bare cubic TaN(100), distorted, surface Ta atom (bonded to 5 N, and to I of the adsorbate; 0.6 Å below the adsorbate-free surface's top heavy atom; one of 2 alike) beside reacted SiH2I2 (split into H2ISi (on Ta) and I (on Ta)), coverage 0.65 per nm² by r2SCAN+rVV10 (remark: the thin slab distorts; the surface is metastable, as it has a lower form; other products may be lower) => shortest bond length Ta-N 2.20 Å, longest bond length Ta-N 2.34 Å, bond length Ta-I (to the adsorbate) 2.82 Å